Computed values

Calculations on a Ge vacancy near the interface of pseudomorphic Si0.5Ge0.5 on Si(001) (d_int = 7.7 Å in Si0.5Ge0.5 (interface #1), 1NN shell: 3 Ge, 1 Si) with HISS (remark: one site in one model; one charge is only metastable; a nearby site is lower; a lower state of another sort isn't counted; the same calculation in HSE06 missed its lab check) yield a thermodynamic charge transition level ε(+1/0) referenced to the Si0.5Ge0.5 valence band maximum of -0.23 eV.
With TASK, we obtain for a Si dangling bond (backed by two Si and one Ge) with N in place of the Si near the interface of HfO2/SiO2 on Si0.5Ge0.5(001) strained to Si (d = 0.6 Å into Si0.5Ge0.5, measured from interface 1 (SiO2 on the upper (001) face of Si0.5Ge0.5)) (remark: one site in one model; the same calculation in HSE06 missed its lab check) a thermodynamic charge transition level ε(0/-1) referenced to the Si0.5Ge0.5 valence band maximum of 0.52 eV and a thermodynamic charge transition level ε(-1/-2) referenced to the Si0.5Ge0.5 valence band maximum of 0.60 eV.